Simulation summary

Within r2SCAN, a (151) slab of Ta5B6 in Cmmm, no. 65 is found to have a surface energy of 3.19 J/m². A (20-1) slab of In2Se5 in C2, no. 5 was studied in r2SCAN+rVV10, where its surface energy equals 0.15 J/m².